DFT results

- GaMe3 adsorbed on hydroxylated wurtzite ZnO(0001), with 5.6 bridging OH per nm², molecular adsorption, coverage 0.92 nm⁻²: r²SCAN+rVV10 (remark: the slab has an unscreened polarization field; at best metastable, as a reacted form is lower in r2SCAN+rVV10; a bond of the surface opens) shortest Ga_ads–O_surf bond distance 1.95 Å, largest change in d(Ga–C) from the free to the adsorbed molecule 0.065 Å, largest change in d(C–H) from the free to the adsorbed molecule 0.013 Å
- GaEt3 adsorbed on hydroxylated hexagonal La2O3(0001), with 10.0 OH per nm², molecular adsorption, coverage 0.83 nm⁻²: r²SCAN+rVV10 (remark: one of several forms of this termination; the surface is metastable, as it has a lower form) shortest Ga_ads–O_surf bond distance 2.00 Å, largest change in d(Ga–C) from the free to the adsorbed molecule 0.047 Å